Calculated properties

Task: estimate the TM result for HfZrO4 [I41/a, #88].
Answer: formation energy referenced to the P42/nmc phases of HfO2 and ZrO2 0.960 meV atom⁻¹